Task: estimate the r2SCAN meta-GGA result for neutral interstitial B (Bᵢ) in ZrCoCu₂ (I4/mmm, No. 139) (36-atom cell).
Answer: DOS near E_F (about ±0.4 eV) 0.422 states/eV per atom

Task: estimate the r2SCAN meta-GGA result for a neutral Fe vacancy (6-fold site) in HfW2Fe9 (R-3m) (36-atom cell).
Answer: DOS near E_F (about ±0.4 eV) 0.710 states/eV per atom, spin polarisation near the Fermi level 5.77 %, net μ_spin per cell 58.3 μB and largest single-site spin moment (m_max) 2.657 μB

Task: estimate the DFT-LDA result for substitutional Ga on the B site (GaB) in In₂AlBAs₄ (Amm2, No. 38) (1 in 4).
Answer: calculated occupied-unoccupied gap 0.023 eV

Q: What does DFT (PBEsol) give for the (101̄0) facet of BaY₂S₃ (P3̄m1, No. 164) (3.4 Å film)?
A: The surface energy σ is 1.30 J/m2.

Q: What does HISS give for the (0 1 0) facet of Cd₃ZnS₃Te (Cm, No. 8) (6.2 Å film)?
A: The IP is 6.67 eV.

Q: What does DFT (PBEsol) give for substitutional Ca on the Mg site (CaMg) in MgRu₂Al₃ (P4/mmm, No. 123) (1 in 9) (remark: doubtful)?
A: The DOS near E_F (about ±0.4 eV) is 0.290 states/eV per atom.

Q: What does DFT (PBEsol) give for the (1 1 0) facet of Hf₂TaIr (P4/mmm, No. 123) (4.6 Å film)?
A: The calculated E_g is 0.00 eV.

Task: estimate the HSE06 hybrid DFT result for the (1 1 0) facet of CuGeP₂ (I4̄2d, No. 122) (5.6 Å film).
Answer: workfunction 5.38 eV

Q: What does PET-OMat-S (machine-learned potential) give for Mn₂ZnO₆ (P3̄1m, No. 162)?
A: The lowest Γ-point phonon frequency excluding acoustic modes (imaginary reported as negative) is 150.2 cm^-1.

Q: What does BEEF-vdW give for the (112̄0) facet of Ti₃AgS₆ (R3̄, No. 148) (5.8 Å film)?
A: The calculated E_g is 0.00 eV.

Task: estimate the DFT (PBEsol) result for substitutional Ag on the Pd site (AgPd) in Pd₂NiZn (Fm3̄m, No. 225) (1 in 16).
Answer: substitution energy E_sub 0.59 eV

Task: estimate the HSE06 hybrid DFT result for a neutral Sb-on-Sc antisite in ScZn2SbO6 (R3) (40-atom cell, from the pure elements) (remark: doubtful: it includes the strain energy of another functional's geometry).
Answer: E_f 8.00 eV

Q: What does DFT (PBEsol) give for the (0 1 0) facet of CrRu₅ (Cm, No. 8) (6.7 Å film) (remark: doubtful)?
A: The DOS near E_F (about ±0.2 eV) is 1.335 states/eV per atom, the spin polarisation near the Fermi level is 7.87 % and the largest single-site spin moment (m_max) is 1.512 μB.

Task: estimate the r2SCAN+SOC result for In substituting for Sb in Sr2PtNSb (P4/mmm) (1 in 6).
Answer: DOS near E_F (about ±0.4 eV) 0.304 states/eV per atom

Task: estimate the r2SCAN meta-GGA result for Ca₄GeTe₄Se (I4, No. 79).
Answer: E_form -1.57 eV atom⁻¹

Q: What does DFT (PBEsol) give for a slab model of the (100) surface of HfAgZn (about 8 Å thick (on the ordered crystal's own axes), with Pd for the outermost Ag)?
A: The workfunction is 4.13 eV.

Q: What does r2SCAN meta-GGA give for the (1 0 0) facet of BiInSe₃ (Pnma, No. 62) (9.8 Å film)?
A: The IP is 6.28 eV.

Q: What does DFT (PBEsol) give for substitutional Cd on the Nb site (CdNb) (12-fold site) in Nb₅Te₄ (I4/m, No. 87) (1 in 15)?
A: The DOS near E_F (about ±0.4 eV) is 0.682 states/eV per atom.

Task: estimate the PET-OMat-S (machine-learned potential) result for Zn substituting for Ru in RuAl2 (Fddd) (1 in 8).
Answer: substitution energy E_sub 3.07 eV

Task: estimate the r2SCAN meta-GGA result for a neutral Ca vacancy defect (VCa) in Ba₂Ca₂As₂O (I4/mmm, No. 139) (35-atom cell).
Answer: average displacement of first-nearest-neighbor atoms away from the defect site 0.174 Å and max. displacement of host atoms 0.241 Å

Task: estimate the PBEsol+U result for Ge substituting for P in ε-VPO5 (Cc) (1 in 4).
Answer: net μ_spin per cell 1 μB and largest single-site spin moment (m_max) 0.271 μB

Q: What does HISS give for the (101̄1) facet of Ti₂In₂N (R3̄m, No. 166) (5.4 Å film)?
A: The workfunction is 3.56 eV.

Task: estimate the HSE06 hybrid DFT result for MgCd2ZnO4 (P1).
Answer: calculated largest eigenvalue gap in the neighborhood of the Fermi level 1.892 eV and calculated occupied-unoccupied gap 1.892 eV

Task: estimate the MACE-MPA-0 (machine-learned potential) result for the (11-20) surface of dhcp FeH (P63/mmc) (5.2 Å film).
Answer: surface energy σ 1.98 J/m2